Calculated properties

GGA-PBEsol predicts that Sr6SnPbNF (F-43m) has a calculated band gap of 0.0 eV.
GGA-PBEsol gives Rh2CuZn3 (Cmmm) (with the lattice vectors of Rh2AgZn3) (remark: without LO-TO splitting) a highest zone-center phonon of 234 cm⁻¹.